DFT results

Q: What does PBEsol give for the (110) surface of MgSc3Pd2 (P4/mmm) (11.9 Å film)?
A: The DOS within ~0.2 eV of E_F is 0.926 states/eV per atom.

Q: What does BEEF-vdW give for the P_O defect in tetragonal spinel GeCu2O4 (substitution level 1/16) (remark: doubtful)?
A: The net μ_spin per cell is 0.287 Bohr magnetons and the maximum local spin moment is 0.544 Bohr magnetons.